Relaxed structures from a DFT study of Al(acac)(CH3)2 adsorbed on Co(0001)

They can include metastable forms and reference structures, such as a clean host or a free molecule. Learned potentials proposed many of the starting structures, and made any amorphous part.

A slab (AlC7Co100H13O2, net moment 163 μB), relaxed in rev-vdW-DF2 with the first 50 atoms held:
123
Lattice="12.3913 0 0 -6.1956 10.7311 0 0 0 25" pbc="T T F"
Co 0 1.431 6
Co 2.478 1.431 6
Co 4.956 1.431 6
Co 7.435 1.431 6
Co 9.913 1.431 6
Co -1.239 3.577 6
Co 1.239 3.577 6
Co 3.717 3.577 6
Co 6.196 3.577 6
Co 8.674 3.577 6
Co -2.478 5.723 6
Co 0 5.723 6
Co 2.478 5.723 6
Co 4.957 5.723 6
Co 7.435 5.723 6
Co -3.717 7.87 6
Co -1.239 7.87 6
Co 1.239 7.87 6
Co 3.717 7.87 6
Co 6.196 7.87 6
Co -4.957 10.016 6
Co -2.478 10.016 6
Co 0 10.016 6
Co 2.478 10.016 6
Co 4.957 10.016 6
Co 1.239 0.715 8.001
Co 3.717 0.715 8.001
Co 6.196 0.715 8.001
Co 8.674 0.715 8.001
Co 11.152 0.715 8.001
Co 0 2.862 8.001
Co 2.478 2.862 8.001
Co 4.957 2.862 8.001
Co 7.435 2.862 8.001
Co 9.913 2.862 8.001
Co -1.239 5.008 8.001
Co 1.239 5.008 8.001
Co 3.717 5.008 8.001
Co 6.196 5.008 8.001
Co 8.674 5.008 8.001
Co -2.478 7.154 8.001
Co 0 7.154 8.001
Co 2.478 7.154 8.001
Co 4.957 7.154 8.001
Co 7.435 7.154 8.001
Co -3.717 9.3 8.001
Co -1.239 9.3 8.001
Co 1.239 9.3 8.001
Co 3.717 9.3 8.001
Co 6.196 9.3 8.001
Co 2.481 1.433 10.037
Co 4.962 1.432 10.036
Co 3.708 3.578 10.041
Co 6.184 3.583 10.041
Co 8.667 3.591 10.017
Co -2.484 5.72 10.032
Co 0.004 5.725 10.034
Co 2.474 5.72 10.046
Co 4.952 5.718 10.046
Co -3.724 7.864 10.043
Co -1.238 7.869 10.038
Co 1.24 7.872 10.042
Co 3.711 7.87 10.039
Co 6.195 7.86 10.035
Co -4.952 10.013 10.023
Co -2.472 10.014 10.036
Co 0.003 10.016 10.04
Co 2.481 10.027 10.039
Co 4.957 10.025 10.033
Co -0.013 1.432 10.066
Co 7.46 1.419 10.062
Co 9.919 1.425 10.067
Co -1.232 3.568 10.066
Co 1.221 3.57 10.06
Co 7.425 5.727 10.053
Co 1.276 0.69 11.947
Co 7.388 2.855 11.941
Co 6.217 9.267 11.934
Co 3.732 0.711 11.978
Co 6.198 0.71 11.977
Co 2.486 2.86 11.978
Co 4.939 2.858 11.975
Co 9.833 2.921 11.95
Co -1.234 5.045 11.974
Co 1.223 5.013 11.991
Co 3.703 5.006 11.98
Co 6.176 5.013 12.028
Co 8.66 5.053 11.996
Co -2.448 7.167 11.969
Co 0.005 7.156 11.986
Co 2.464 7.151 11.987
Co 4.922 7.165 11.962
Co 7.434 7.164 12.034
Co -3.699 9.294 11.962
Co -1.23 9.304 11.982
Co 1.246 9.313 11.975
Co 3.714 9.292 11.966
Co 11.204 0.643 12.078
Co 8.708 0.755 12.123
Co 0.007 2.847 12.081
C 7.391 5.73 13.624
C 10.3 0.559 13.995
C 11.687 0.99 14.039
C 9.121 1.418 14.032
O 9.367 2.79 13.998
H 6.474 5.22 14.02
O -0.34 2.321 14.15
Al -1.464 3.754 14.132
H 8.254 5.196 14.081
H 7.386 6.753 14.074
H 1.317 0.311 14.447
H 3.939 10.273 14.37
H 6.263 9.771 14.618
C 0.281 0.108 14.771
H 7.103 1.649 14.77
H 1.564 10.729 14.944
C 8.009 1.067 14.995
H -2.074 5.765 15.616
C -1.352 4.938 15.685
H -0.346 5.38 15.752
H 0.225 0.336 15.852
H 8.333 1.311 16.025
H -1.55 4.378 16.614
